First-principles data

## interstitial oxygen in amorphous indium gallium oxide (In:Ga = 1:5), where, in charge state 0, a peroxide bond joins an O lying 1.89 Å from Ga and 2.19 Å from In to an O lying 1.92 and 1.99 Å from two Ga atoms
HSE06 (relaxed in HSE06) results
remark: a learned potential made the glass; not checked against measurements, and a related check on crystals missed; one site in one model; a lower form of another sort isn't counted
effective correlation energy U: -0.93 eV

## amorphous In-Ga-Zn oxide (In:Ga:Zn = 3:2:1), In atom (neighbours O at 2.08, 2.16, 2.18, 2.18 and 2.28 Å; H at 1.94 Å; nearest metal Ga at 3.09 Å; 1.94 Å from the defect) at an O vacancy holding one H (charge -1; as H on metal; the missing O was bonded to 3 In and 1 Ga; nearest metals Ga at 2.0 Å, In at 2.3 Å, In at 2.3 Å, In at 2.8 Å and Zn at 3.5 Å)
DFT (r2SCAN) results
remark: not checked against measurements; a learned potential made the glass; it may ionize in a larger cell; metals trap two of the electrons, and in HSE06 such forms are almost never as stable as charge +1; includes a lasting rearrangement of the glass; without the cell's charged background, about 0.2 eV higher per unit of positive charge; with the core hole its sign may differ
initial-state In 1s binding-energy shift (relative to its element's mean in the defect-free film): -0.11 eV
initial-state In 1s binding-energy shift (relative to the same atom without the defect): -0.01 eV

## ordered Hf0.5Zr0.5O2 (Pc), interstitial cobalt diffusion, an ordered alloy, path: the lowest for long-range travel along one line, charge +3
hybrid DFT (HSE06) results
remark: a change of spin could lower the barrier; a rival form or path lies close; the supercell may bias an open shell's anisotropy; not checked against measurements
slope of the migration barrier with tensile biaxial strain in the (001) plane: -23 meV/%
slope of the migration barrier with tensile strain under uniaxial stress along [100]: 2 meV/%

## InGaZnO4 (R3m) doped with aluminum to 7.7×10²⁰ atoms/cm³ (6.25% of the gallium sites), layered Ga/Zn ordering, periodically repeated neutral impurities, r2SCAN lattice of the pure host crystal, spin-orbit coupling not included
LAK on r2SCAN geometries results
remark: not checked against measurements
band velocity relative to the undoped band's (corrected for the array's band folding, conduction band, at the level that one electron per dopant would reach): 0.99
spectral weight kept by the unfolded band (conduction band, at the level that one electron per dopant would reach): 100 %
share of the band on Al (conduction band, at the level that one electron per dopant would reach): 0.3 %
share of the band on the replaced atom before doping (conduction band, at the level that one electron per dopant would reach): 1.0 %

## wurtzite AlN with Mg on 16.7% of the cation sites and Ti on 16.7% of the cation sites, (0001) film at +2% biaxial strain, one quasi-random Al32Mg8Ti8N48 cell
r2SCAN+rVV10 results
volume per cation site: 22.41 Å³
c/a ratio: 1.508
mean internal parameter u: 0.3959
mean in-plane stress (positive if tensile): 6.5 GPa

## cleavage of the Fe(CO)4–H bond in gas-phase FeH(CO)4
ωB97M-V//ωB97X-D3(BJ) results
remark: not checked against measurements; a ground state's spin is unsure
bond dissociation energy at 0 K: 2.58 eV

## second intermediate in the aqueous cleavage of the Si-C bond of Si(OH)3-C(SiH3)3 (a cluster model of SiC or SiCO) by HF, 3 further explicit waters, etchant at 1 mol/L, associative path; at this point: with the bond broken and a new group on the center
ωB97M-V/SMD//B3LYP-D4 results
intrinsic atomic orbital charge on the central Si: 2.01 e
intrinsic atomic orbital charge on the leaving C: -1.51 e
Si-F Wiberg bond order (new bond): 0.62

## amorphous Ga-Zn oxide (Ga:Zn = 2:1), O atom (bonded to 2 Ga and 1 Zn; 1.61 Å from the defect) at interstitial H (charge -1; as a hydroxyl; nearest metals Ga at 2.4 Å, Ga at 2.4 Å, Ga at 2.5 Å, Ga at 2.5 Å and Ga at 2.6 Å)
DFT (r2SCAN) results
remark: such values missed their lab check; a learned potential made the glass; metals trap two of the electrons, and in HSE06 such forms are almost never as stable as charge +1
quadrupole coupling C_Q of ¹⁷O: 4.17 MHz
field-gradient asymmetry η: 0.46

## wurtzite AlN alloyed with Ca and Zr at 12.5% and 12.5% of the cation sites, respectively, σ = 0, Al36Ca6Zr6N48 SQS (one configuration), lowest path found for P reversal of 48 f.u., no constraint on the path
DFT (LDA) results
remark: not checked against measurements
switching barrier: 55.0 meV per formula unit

## C2H2* dissociation to 2 CH* on Ir(111) pre-covered with 3.9 C atoms/nm², surface cell area 1.03 nm²
optB88-vdW//rev-vdW-DF2 results
remark: the same calculation in rev-vdW-DF2 missed its lab check on clean surfaces' barriers; the search may have missed a lower arrangement of the layer; the barrier may be far too high, as the top wasn't joined to the reactant; no saddle, as the path falls straight to the products
energy of the proposed path's top above the adsorbed reactant: 0.88 eV
energy of the proposed path's top above the separately adsorbed products: 1.06 eV

## the gas-phase dissociative ionization e⁻ + Si(NHMe) → Si + NHMe⁺ (rearranged) + 2 e⁻
B2GP-PLYP-D3(BJ)//ωB97X-D3(BJ) results
remark: not checked against measurements
thermochemical threshold energy at 0 K: 10.10 eV

## the gas-phase dissociation Al(SiH3)2⁻ → Al(SiH3) + SiH3⁻
ωB97M-V//ωB97X-D3(BJ) results
remark: not checked against measurements
dissociation energy at 0 K: 2.02 eV

## gaseous Mo(O)Et, name: ethyloxomolybdenum
binary-encounter-Bethe (BEB) theory on Hartree-Fock orbitals with an ωB97M-V threshold results
remark: not checked against measurements; Hartree-Fock's electronic state may differ from DFT's
total electron-impact ionization cross section at 50 eV: 10.8 Å²
total electron-impact ionization cross section at 70 eV: 11.5 Å²
total electron-impact ionization cross section at 100 eV: 11.3 Å²
total electron-impact ionization cross section at 200 eV: 9.18 Å²
total electron-impact ionization cross section at 500 eV: 5.49 Å²
total electron-impact ionization cross section at 1000 eV: 3.35 Å²

## a-Si3N4 with 4.3 NH2/nm² and 4.3 NH/nm², HfCl4 adsorbed, 1.16 nm² supercell
r2SCAN+rVV10 results
remark: not checked against measurements; one patch of a glass that a learned potential made; the slab has a lower form
molecular adsorption energy (negative if bound): -2.08 eV

## non-crystalline In–Ga–Zn oxide with [In]:[Ga]:[Zn] = 2:1:1, O atom (of a hydroxyl; neighbours Zn at 2.00 Å (which has 5 O), In at 2.18 Å (6 O), In at 2.25 Å (6 O); H at 1.007 Å; 1.01 Å from the defect) at interstitial H (charge +1; as a hydroxyl; nearest metals Ga at 2.4 Å, In at 2.5 Å, Zn at 2.6 Å, In at 2.6 Å and Zn at 3.0 Å)
HSE06 on r2SCAN geometries results
remark: such values missed their lab check; a learned potential made the glass
quadrupole coupling C_Q of ¹⁷O: -3.90 MHz
field-gradient asymmetry η: 0.39

## vacuum-separated HfO2 (110) slab containing 8 cation layers and constructed from the monoclinic structure (space group P21/c), bare slab subjected to a biaxial strain of -1.5%
HSE06 on r2SCAN+rVV10 geometries results
remark: not checked against measurements; the k-mesh can miss a band edge
electron affinity (from the bulk band edge, mean of both faces): 1.15 eV

## silicon carbide (P63mc), Si-site P impurity at the basal 90° Shockley partial dislocation with C core, 4H polytype, Burgers vector 1/3⟨1-100⟩, line along ⟨11-20⟩, glide plane (0001), core structure: glide set, with the double-period reconstruction, one defect per 12.3 Å of line
dielectric-dependent r2SCAN hybrid on r2SCAN geometries results
remark: the same calculation in r2SCAN missed its lab check in Si
binding energy to the dislocation (positive if they attract, charge +1): 0.35 eV

## the gas-phase dissociation COI2 → CI2 + O
B2GP-PLYP-D3(BJ)//ωB97X-D3(BJ) results
remark: not checked against measurements
bond dissociation energy at 0 K: 7.35 eV

## boron arsenide (F-43m), pure shear stress on the (111) plane in the [11-2] direction
HSE06 on r2SCAN geometries results
remark: the same calculation in r2SCAN missed its lab check; a rough estimate, from a coarse k-mesh; another distortion may set in much earlier
ideal shear strength (estimated at r2SCAN's peak strain): 21.6 GPa

## gaseous NbF5(OH2)⁻, doublet, anion of: aquapentafluoroniobium
ωB97X-D3(BJ) results
shortest Nb-F distance (center to ligand): 1.901 Å
longest Nb-F distance (center to ligand): 2.030 Å
Nb-O distance: 2.410 Å
smallest F-Nb-F angle: 87 degrees
largest F-Nb-F angle: 173 degrees
smallest F-Nb-O angle: 72 degrees

## first intermediate in the aqueous cleavage of the Si-Si bond of Si(SiH3)F2-SiH3 (a cluster model of silicon) by F⁻ with NH4⁺, 3 further explicit waters, etchant at 1 mol/L, its parts already together, associative path; at this point: adduct
ωB97M-V/SMD//B3LYP-D4 results
Si-Si Wiberg bond order (bond to the leaving group): 0.92
intrinsic atomic orbital charge on the central Si: 1.20 e
intrinsic atomic orbital charge on the leaving Si: 0.30 e

## gaseous SiFI2, name: fluorodiiodosilyl radical
binary-encounter-Bethe (BEB) theory on Hartree-Fock orbitals with an ωB97M-V threshold results
remark: not checked against measurements
total electron-impact ionization cross section at 10 eV: 0.220 Å²
total electron-impact ionization cross section at 12 eV: 1.20 Å²
total electron-impact ionization cross section at 15 eV: 3.63 Å²
total electron-impact ionization cross section at 20 eV: 6.95 Å²
total electron-impact ionization cross section at 30 eV: 10.9 Å²
total electron-impact ionization cross section at 50 eV: 13.4 Å²

## wurtzite AlN alloyed with B at 16.7% of the cation sites, (0001)-oriented film at -3% biaxial strain, single Al40B8N48 special quasirandom structure, monodomain
r2SCAN+rVV10 results
remark: not checked against measurements; linear only in small strains
elastic constant C11: 511 GPa
elastic constant C12: 198 GPa
elastic constant C13: 113 GPa
elastic constant C33: 416 GPa
elastic constant C44: 119 GPa

## NH2 adsorbed on α-cristobalite SiO2(101) with a mixed termination of 2.4 trimethylsiloxy and 2.4 OH nm⁻², intact molecule, surface coverage 0.61 nm^-2
r2SCAN+rVV10 results
remark: one of several forms of this termination; at best metastable, as a reacted form is lower in r2SCAN+rVV10
shortest hydrogen bond (O-H···N, from the surface's H to the acceptor): 1.70 Å
largest change in N-H bond length on adsorption: -0.004 Å

## zirconium diboride (P6/mmm), cobalt diffusion via vacancies, replacing zirconium, with a zirconium-site vacancy as its partner
DFT (r2SCAN) results
Bader charge of Co (at the transition state): 0.33 e
magnetic moment of Co (at the transition state): 1.84 μB
relaxation volume (at the transition state): -2.4 Å³
shortest Co-B distance (at the transition state): 2.24 Å
shortest Co-Zr distance (at the transition state): 2.61 Å

## CoSi2(111) without adsorbates, its outer trilayer consisting of one Co plane between two Si planes, F atom (in F4Mo; bonded to Mo, and to Si of the surface) of reacted MoF6 (split into F4Mo (on Co and Si) and 2 × F (on Si)), at a coverage of 0.91/nm²
r2SCAN+rVV10 results
remark: other products may be lower
bond length F-Mo: 2.19 Å
bond length F-Si (to the surface): 1.71 Å
height above the adsorbate-free surface's top heavy atom: 1.7 Å

## thermal ALD of IrSi on Si-terminated IrSi(011) (b < a < c setting) using CpIr(C2H4)2 followed by SiH2Cl2, doses: 10 Pa for 2 s then 100 Pa for 10 s, with 5 s purges
a mean-field microkinetic model on r2SCAN+rVV10//rev-vdW-DF2 (worse than guessing on published processes) results
remark: this model missed its lab check; growth from the precursor alone may be false; the model has no sink for the precursor's carbon, so any that stays limits growth; some by-products' volatility is assumed; no growth of IrSi, with solid C favoured; that may be false, as this functional puts deposition too far uphill; not yet steady
net Ir growth per cycle (300 °C): 0.00 atoms/nm²
net Si growth per cycle (300 °C): 0.010 atoms/nm²

## the aqueous cleavage of the Si-Cl bond of SiCl2(OH)-Cl by water, 3 further explicit waters, in pure water, associative path
DLPNO-CCSD(T)/CBS//B3LYP-D4 plus ωB97M-V/SMD solvation results
remark: this method missed its lab check; in ωB97M-V/SMD it lies below a neighboring minimum, so is no barrier from that side
Gibbs energy of the second transition state relative to the separated reactants (H transfer, 25 °C): 22.5 kJ/mol

## hydrolysis of the Sn–O bond in the SnO2 cluster model Sn(OH)3-OSn(OH)3 by H2O in aqueous solution, hydrolysis in pure H₂O, 2 explicit waters in addition to the reactants
r2SCAN-D4/SMD//B3LYP-D4 results
remark: this method missed its lab check; in ωB97M-V/SMD it lies below a neighboring minimum, so is no barrier from that side; includes the metal's uptake of water; the metal may hold too few waters; forms with a further bridge, which can be much lower, were left out
Gibbs energy of the transition state relative to the separated reactants (Sn-O breaks, 25 °C): -43.7 kJ/mol

## 180° domain wall on (100) in ferroelectric orthorhombic Pca2_1 HfO2 with Gd substituted for Hf at the wall, same tetragonal distortion in both domains, no polar-layer offset, q = -1, defect at nonpolar parent coordinates (0.5, 0, 0.5), 51 Å² of DW per defect
LDA on r2SCAN+rVV10 geometries results
remark: not checked against measurements; uncorrected for its images' field, which can attract the wall
size of its energy difference between the two domains: 0.001 eV

## clean (100) surface of TiN, H2O adsorbed on a full inhibitor layer of aniline (bound by aniline → C6H6N* + ½ H2; 4.5 per nm²), 1.78 nm² supercell
transition-state theory on r2SCAN+rVV10 results
remark: this method missed its lab check on layers' densities and losses
Arrhenius activation energy of molecular desorption (250 °C): 1.23 eV
log10 of the prefactor of molecular desorption in s⁻¹ (250 °C): 17.0
log10 of the rate constant of molecular desorption in s⁻¹ (150 °C): 2.4
log10 of the rate constant of molecular desorption in s⁻¹ (250 °C): 5.2
log10 of the rate constant of molecular desorption in s⁻¹ (350 °C): 7.1
log10 of the rate constant of molecular desorption in s⁻¹ (450 °C): 8.4

## non-crystalline In–Ga–Zn oxide with [In]:[Ga]:[Zn] = 4:2:3, O atom (bonded to 3 In and 1 Ga; 2.91 Å from the defect) at an O vacancy (charge +2; the missing O was bonded to 2 In, 1 Ga and 1 Zn; nearest metals Zn at 1.8 Å, Ga at 2.5 Å, In at 2.6 Å, In at 2.7 Å and Zn at 3.5 Å)
DFT (r2SCAN) results
remark: such values missed their lab check; a learned potential made the glass; the structure isn't a minimum in HSE06
quadrupole coupling C_Q of ¹⁷O: 2.48 MHz
field-gradient asymmetry η: 0.48